Calculated properties

HSE06 predicts that BaCoSbO5 (C2/c) has a computed band gap of 2.9 eV.